Computed values

- Rh thermal ALD process RhCl3/O2/CH3OH on Rh(111), doses: 10 Pa for 2 s then 100 Pa for 10 s then 100 Pa for 10 s, with 5 s purges: a mean-field microkinetic model on rev-vdW-DF2 (worse than guessing on published processes) (remark: this model missed its lab check; by-products leave only because the model's crowding weakens their binding; unlimited, CVD-like growth from an endless supply of gas, with solid RhO2 favoured; growth may be false, as a reactant would probably just condense) net Rh growth per cycle (400 °C) 36 atoms/nm²